[MACE-MPA-0 (machine-learned potential)] Ba3ZrSn2O9 (barium zirconium tin oxide) (space group No. 123) (remark: without LO-TO splitting): ω_max(Γ) = 657 cm-1